Q: What does MACE-MPA-0 (machine-learned potential) give for Ti<sub>2</sub>Ru<sub>3</sub>Ni<sub>2</sub>Al<sub>3</sub> in C2/m?
A: The formation energy is -0.69 eV per atom.

Q: What does EV93 give for the (110) surface of Fe5Pt2PdNi2 in P4/mmm (7.4 Å film)?
A: The density of states within about 0.2 eV of the Fermi level is 0.919 states/eV per atom, the spin polarisation near the Fermi level is -59.79 % and the largest spin moment on one atom is 3.150 μB.

Q: What does r2SCAN give for As substituting for S (site 2 of 4) in HfTiS2Se2 in P3m1 (1 in 12) (remark: doubtful: it includes the strain energy of another functional's geometry)?
A: The substitution energy is 2.82 eV.

Q: What does r2SCAN+rVV10 give for Ti substituting for In in In2S3 in R-3c (1 in 16) (remark: doubtful: it includes the strain energy of another functional's geometry)?
A: The substitution energy is -1.61 eV.

Task: estimate the r2SCAN result for a neutral Hf-on-Sb antisite in HfRuSb in F-43m (24-atom cell).
Answer: mean outward shift of the defect site's first shell of neighbours -0.064 Å and largest shift of a host atom 0.064 Å

Task: estimate the PBEsol result for the VMo<sub>2</sub> (001) surface in C2/m (13.1 Å slab).
Answer: theoretical band gap 0.00 eV

Task: estimate the LDA result for a neutral Sn-on-Ca antisite (site 1 of 2) in Ca2SnBiO6 in R3 (30-atom cell, from the pure elements) (remark: doubtful: it includes the strain energy of another functional's geometry).
Answer: formation energy 1.46 eV

Q: What does PBEsol give for a thin film exposing the (001) face of Au<sub>2</sub>Cu (≈11-Å-thick layer) (remark: doubtful)?
A: The density of states within about 0.2 eV of the Fermi level is 0.264 states/eV per atom.

Q: What does PBEsol give for YZr11 in P6/mmm?
A: The density of states within about 0.4 eV of the Fermi level is 1.261 states/eV per atom.

Q: What does r2SCAN give for ZrTi<sub>3</sub>MoC<sub>4</sub> in Cm?
A: The volume is 11.9 Å³ per atom.

Q: What does r2SCAN give for Mg<sub>6</sub>ZnGa in Amm2?
A: The lattice constant a is 4.885 Å, the lattice constant b is 6.324 Å and the lattice constant c is 10.44 Å.

Q: What does r2SCAN give for a Si-on-Ge substitution (site 1 of 3) in La<sub>2</sub>Ni<sub>3</sub>PtGe<sub>4</sub> in C222 (1 out of 12)?
A: The density of states within about 0.4 eV of the Fermi level is 0.573 states/eV per atom.

Q: What does PET-OMat-S (machine-learned potential) give for Pt<sub>4</sub>NiPd<sub>3</sub>Ge<sub>4</sub> in I-42m?
A: The formation energy is -0.38 eV per atom.

Task: estimate the LDA result for kesterite-type CZTS (remark: doubtful).
Answer: theoretical widest gap near the Fermi level 0.317 eV

Task: estimate the PBEsol result for a Ga-on-Al substitution in Fe<sub>5</sub>Al<sub>3</sub> in Im-3m (1 out of 12).
Answer: density of states within about 0.4 eV of the Fermi level 1.020 states/eV per atom, spin polarisation near the Fermi level -27.79 %, net spin moment of the cell 17.41 μB and largest spin moment on one atom 2.171 μB

Q: What does r2SCAN give for an Ir-on-Pt substitution (next to 1 Al, 7 Ni and 4 Pt) in Pt<sub>6</sub>Ni<sub>5</sub>Al in C2/m (8.33% Ir doping)?
A: The lattice constant a is 13.02 Å, the lattice constant b is 5.460 Å, the lattice constant c is 4.487 Å, the mean distance from the doped site to its 12 nearest neighbours is 2.641 Å and the change in volume per atom is -0.314 %.

Task: estimate the PBEsol result for Y<sub>6</sub>SbTe<sub>3</sub>S<sub>2</sub> in C2/m.
Answer: volume 25.5 Å³ per atom

Task: estimate the BLYP result for Ga<sub>8</sub>As<sub>5</sub>N<sub>3</sub> in I4/mmm (remark: doubtful: it includes the strain energy of another functional's geometry).
Answer: energy of mixing from GaN and GaAs in the Fm-3m structure 349.3 meV/atom

Task: estimate the PBEsol result for a N-on-O substitution (5-fold site) in Mg<sub>6</sub>FeO<sub>8</sub> in Fm-3m (1 out of 16).
Answer: density of states within about 0.4 eV of the Fermi level 0.187 states/eV per atom, spin polarisation near the Fermi level -96.84 %, net spin moment of the cell 5 μB and largest spin moment on one atom 1.953 μB

Task: estimate the PBEsol result for the Co<sub>2</sub>NiCu<sub>3</sub> (11-20) surface in P3m1 (3.7 Å slab).
Answer: net magnetic moment 0.72 μB per atom

Task: estimate the PBEsol result for a neutral Cr-on-V antisite (next to 4 Cr, 1 Mn and 9 V) in V4CrMn in P4/mmm (24-atom cell, from the pure elements).
Answer: formation energy -0.03 eV

Task: estimate the HLE16 result for the Sr<sub>2</sub>CdAs<sub>2</sub> (100) surface in Cmc2<sub>1</sub> (4.4 Å slab).
Answer: electron affinity 2.67 eV

Q: What does PBEsol give for the Cs<sub>2</sub>TlCl<sub>5</sub> (100) surface in I4mm (7.7 Å slab)?
A: The electron affinity is 4.67 eV.

Q: What does HSE12 give for V2Sn in I4/mmm?
A: The theoretical band gap is 0.00 eV.

Task: estimate the r2SCAN+rVV10 result for the Ti<sub>4</sub>C<sub>2</sub>GeSn (11-20) surface in P-6m2 (7.8 Å slab).
Answer: work function 3.69 eV

Q: What does PBEsol+SOC give for a neutral Fe vacancy in FeAl<sub>2</sub> in Fd-3m (24-atom supercell) (remark: doubtful)?
A: The density of states within about 0.4 eV of the Fermi level is 0.650 states/eV per atom, the net spin moment of the cell is 1.881 μB, the largest spin moment on one atom is 1.320 μB and the largest orbital moment on one atom, in size is 0.062 μB.

Q: What does HSE06+D3(BJ) give for a neutral S vacancy (site 6 of 7) in W3VS7Se in P3m1 (36-atom cell, from the pure elements) (remark: doubtful: it includes the strain energy of another functional's geometry)?
A: The formation energy is 4.02 eV.

Task: estimate the HSE06 result for a neutral Ta vacancy (6-fold site) in Ta<sub>4</sub>B<sub>3</sub>Sn in P6<sub>3</sub>/mmc (48-atom supercell).
Answer: density of states within about 0.4 eV of the Fermi level 0.228 states/eV per atom

Q: What does rev-vdW-DF2 give for a Si-on-Al substitution (site 2 of 3) in InAl<sub>3</sub>P<sub>4</sub> in Pm (1 out of 12) (remark: doubtful: it includes the strain energy of another functional's geometry)?
A: The substitution energy is 2.08 eV.

Q: What does PET-MAD-S 1.6 (machine-learned potential) give for ZrPd<sub>5</sub>In<sub>4</sub> in P4/mmm?
A: The volume is 17.9 Å³ per atom.

Task: estimate the r2SCAN result for Au substituting for Pt (site 3 of 3) in Pt3SnSeS7 in Cm (16.7% Au) (remark: doubtful).
Answer: net spin moment of the cell 0.500 μB and largest spin moment on one atom 0.122 μB

Task: estimate the HSE06 result for the SrCuSn<sub>2</sub> (001) surface in Cmcm (4.5 Å slab).
Answer: theoretical band gap 0.00 eV